Simulation summary

Q: What does r2SCAN+rVV10 give for C₁₈H₈B₂N₄O₄ (P-1) (under 1 GPa) (remark: doubtful)?
A: The directional harmonic mean hole mass ⟨1/mh*⟩⁻¹ is 0.974 m_e.

Q: What does PBEsol give for Al2 Ca1 O6 Zr1 (R3)?
A: The directional harmonic mean hole mass ⟨1/mh*⟩⁻¹ is 1.787 m_e.

Q: What does MS-PBEl give for Cl4 H2 Si2 (P2₁/c) (uniaxially strained by +1.5% along [001], zero transverse strain) (remark: doubtful)?
A: The directional harmonic mean hole mass ⟨1/mh*⟩⁻¹ is 7.326 m_e.

Q: What does PBEsol give for Ba2 La2 O12 W2 Zn1 (R-3)?
A: The directional harmonic mean hole mass ⟨1/mh*⟩⁻¹ is 2.860 m_e.

Q: What does r²SCAN give for La1 O1 Sc1 Se2 (P4/nmm) (lattice fixed to that of LaInOSe₂)?
A: The directional harmonic mean hole mass ⟨1/mh*⟩⁻¹ is 0.607 m_e.

Q: What does r²SCAN give for Hf2GeSiO8 (I-4) (remark: doubtful)?
A: The directional harmonic mean hole mass ⟨1/mh*⟩⁻¹ is 1.504 m_e.

Task: estimate the mBJ result for palmierite-type Sr₃V₂O₈ (remark: doubtful).
Answer: directional harmonic mean hole mass ⟨1/mh*⟩⁻¹ 2.683 m_e

Q: What does r²SCAN give for Mg1 Te2 Zr1 (P6₃/mmc) (under 0.5 GPa)?
A: The directional harmonic mean hole mass ⟨1/mh*⟩⁻¹ is 0.662 m_e.